Calculated properties

At the MACE-MPA-0 (machine-learned potential) level, SrLiP (space group P6_3/mmc) shows a bulk modulus of 46 GPa.